Simulation summary

| crystal | space group | theory | result |
|---|---|---|---|
| Sn3Se3S | P21/m | r²SCAN+rVV10 | Pugh's ductility index (B/G) 1.82; P-wave velocity VP 3.22 km/s; transverse wave speed cT 1.81 km/s; average sound velocity 2.02 km/s; θD 202 K; minimum lattice thermal conductivity 0.43 W/m·K |
| Ag6Ga2Al | P-1 | DFT-r2SCAN | mean Ag Bader volume 17.9 Å^3; mean Ga Bader volume 16.0 Å^3; mean Al Bader volume 11.6 Å^3 |